Q: What does DFT (PBEsol) give for the (11-2) surface of La2AlIrO6 in P21/c?
A: The surface formation energy is 1.5 J/m^2.

Q: What does r2SCAN meta-GGA give for Mo₁₉Si₅B₁₆ in P-4m2, #115?
A: The calculated density is 8.13 g cm⁻³, the formation energy with respect to competing phases is 7 meV/atom, the E_coh per atom is 6.24 eV atom⁻¹ and the DOS at EF is 0.28 per eV per atom.

Q: What does r2SCAN meta-GGA give for YTiAl in I4/mmm, #139?
A: The maximum local magnetic moment is 0.83 μB, the magnetization is 0.24 T, the abs((N_↑ − N_↓)/(N_↑ + N_↓)) at EF is 34 % and the ferromagnetic stabilization energy relative to the lowest competing magnetic order is 7 meV per magnetic atom.

Q: What does r2SCAN meta-GGA give for Sr₅GdMg₆O₁₂ in P2₁/m, #11?
A: The net spin moment is 0.0 Bohr magnetons per atom.